Calculated properties

B1 Cs6 Sb3 [P2_1/m]; r2SCAN+rVV10; bulk elastic modulus: 15 GPa
SrZnO2 [P3121]; r²SCAN; bulk elastic modulus: 102 GPa
I3 Li1 Y2 [I4/mmm]; r2SCAN+rVV10; bulk elastic modulus: 27 GPa
Ga4Al12As15Te [I-43m]; r²SCAN; bulk elastic modulus: 69 GPa
Ni7 Sn6 Zr6 [C222]; r²SCAN; bulk elastic modulus: 136 GPa
TiRu2OsAl2 [Cmmm]; r²SCAN; bulk elastic modulus: 234 GPa
Al1 Ge1 K1 O4 [P2_1]; r²SCAN; bulk elastic modulus: 47 GPa
Cd1 Mn1 O6 Te1 [P312]; r2SCAN+U; bulk elastic modulus: 135 GPa
lead dioxide [Pnma]; r²SCAN; bulk elastic modulus: 41 GPa [experiment: bulk modulus = 225 GPa (PbCl2 type)]
ordered Bi2Te2.5S0.5 [Cm]; r2SCAN+rVV10; bulk elastic modulus: 29 GPa
Mo6 Re1 [C2/m]; r²SCAN; bulk elastic modulus: 285 GPa
As4 In1 Y3 [Pm-3m]; r²SCAN; bulk elastic modulus: 78 GPa